crystal & method & work of separation [J/m²] & shortest distance across [Å] & interface dipole [eV] \\
\hline
CaF2(111) on top of CeO2(111) & r2SCAN+rVV10 & 1.42 & 2.41 & -0.0346 \\
CaMg2N2(10-11) on top of RbHoSe2(10-11), lattice match 3 & r2SCAN+rVV10 & 0.369 & 3.02 & 0.741 \\